Calculated properties

formula & system & method & remark & result \\
\hline
MoCl4* → MoCl3* + Cl* on Mo(110) precovered with 10.7 O/nm² & simulation cell of 1.12 nm² in the surface plane & optB88-vdW//rev-vdW-DF2 & the same calculation in rev-vdW-DF2 missed its lab check on clean surfaces' barriers; it may split as it lands; a ligand has nearly left the adsorbed molecule; the layer has a lower arrangement that the search missed & barrier height from the adsorbed reactant to the transition state 0.04 eV \\
reaction Ru(tmm)(CO)3* → Ru(CH2C(CH)CH2)(CO)3* + H* on Ru(0001) precovered with 10.1 O per nm² & 1.59 nm² cell, tmm: trimethylenemethane & rev-vdW-DF2 & this method missed its lab check on clean surfaces' barriers & barrier height from the adsorbed reactant to the transition state 0.92 eV; apparent activation barrier, referenced to the gas-phase reactant -0.53 eV; change in apparent activation energy relative to the clean surface, both measured from the gas phase 2.51 eV \\
reaction NiCp(NO)* → Ni(cyclo[CCHCHCHCH])(NO)* + H* on Ni-terminated δ-Ni2Si(100) (axes b < a < c) & - & RPBE//rev-vdW-DF2 & - & barrier height from the adsorbed reactant to the transition state 1.22 eV; apparent activation barrier, referenced to the gas-phase reactant -0.12 eV \\
the reaction TiCpCl3* → Ti(cyclo[CCHCHCHCH])Cl3* + H* on Si-terminated TiSi(210) (axes b < c < a) & - & RPBE//rev-vdW-DF2 & the barrier may be too low, as DFT didn't follow the whole path & barrier height from the adsorbed reactant to the transition state 1.19 eV; apparent activation barrier, referenced to the gas-phase reactant 0.91 eV \\
CCHCHCHCC* dissociation to CHCHCHC* + C2* on Al3Ti(110)-Al & - & r2SCAN+rVV10//rev-vdW-DF2 & the same calculation in rev-vdW-DF2 missed its lab check; the barrier may be too low, as DFT didn't follow the whole path & barrier height from the adsorbed reactant to the transition state 1.03 eV \\
CCN* → CN* + C* on Si-terminated PtSi(011) (b < a < c setting) & - & optB88-vdW//rev-vdW-DF2 & the same calculation in rev-vdW-DF2 missed its lab check; the surface itself rearranges & barrier height from the adsorbed reactant to the transition state 2.16 eV \\
reaction AlH(Me-amd)* → Al(Me-amd)* + H* on Al/Ni-terminated NiAl(110) & Me-amd: N,N'-dimethylacetamidinate & RPBE//rev-vdW-DF2 & - & barrier height from the adsorbed reactant to the transition state 0.13 eV \\
Cu(111): cyclo[CH(O)CHCHCHCHCHCHCH]* → cyclo[C(O)CHCHCHCHCHCHCH]* + H* & - & r2SCAN+rVV10//rev-vdW-DF2 & the same calculation in rev-vdW-DF2 missed its lab check & barrier height from the adsorbed reactant to the transition state 0.76 eV \\
the reaction Rh(CH2CHCHCH2)(Cp)* → Rh(CH2CHCCH2)(Cp)* + H* on Rh(211) precovered with 11.2 H per nm² & 1.78 nm² cell & optB88-vdW//rev-vdW-DF2 & the same calculation in rev-vdW-DF2 missed its lab check on clean surfaces' barriers & barrier height from the adsorbed reactant to the transition state 0.58 eV; apparent activation barrier, referenced to the gas-phase reactant -2.09 eV \\
elementary step Al(CH3)3F* → Al(CH3)3* + F* at the Al/Ir-terminated (110) surface of IrAl & - & RPBE//rev-vdW-DF2 & - & barrier height from the adsorbed reactant to the transition state 1.57 eV \\
surface reaction Ir(CH2CCH2)_ad → Ir_ad + CH2CCH2_ad on IrSi(011) (Si-terminated, b < a < c axis convention) & - & RPBE//rev-vdW-DF2 & DFT didn't follow the whole path & barrier height from the adsorbed reactant to the transition state 1.03 eV \\
CH3CCH* → CH3CC* + H* on the Al-terminated RuAl(100) surface & - & RPBE//rev-vdW-DF2 & the program warned about an electronic state & barrier height from the adsorbed reactant to the transition state 1.15 eV \\
reaction Mo(CH3C(CH2)(CH3)N)((CH3)3CN)(N(CH3)2)2* → Mo((CH3)3CN)(N(CH3)2)2* + CH3C(CH2)(CH3)N* on Si-terminated tetragonal MoSi2(112) & - & r2SCAN+rVV10//rev-vdW-DF2 & the same calculation in rev-vdW-DF2 missed its lab check; the barrier may be far too high, as the path may not begin at the reactant's lowest pose & barrier height from the adsorbed reactant to the transition state 1.51 eV \\
SiBrCl2* → SiCl2* + Br* on the Si-terminated NbSi2(10-12) surface & - & rev-vdW-DF2 & this method missed its lab check & barrier height from the adsorbed reactant to the transition state 0.16 eV \\
WO2* → WO* + O* on the Si-terminated tetragonal WSi2(112) surface & - & rev-vdW-DF2 & this method missed its lab check; the surface itself rearranges & barrier height from the adsorbed reactant to the transition state 1.40 eV \\
Al(C2H5)F2* fragmentation step giving AlF2* + C2H5* on a RhAl(110) slab with an Al/Rh mixed termination & - & r2SCAN+rVV10//rev-vdW-DF2 & the same calculation in rev-vdW-DF2 missed its lab check & barrier height from the adsorbed reactant to the transition state 0.62 eV; apparent activation barrier, referenced to the gas-phase reactant -1.58 eV \\